Sn (P63/mmc), (0001) surface, 7.6 Å film, hydrogen-capped; r²SCAN; nucleus-to-nucleus film thickness excluding hydrogen atoms 4.614 angstrom; minimum pair distance r_min (H atoms omitted) 2.818 angstrom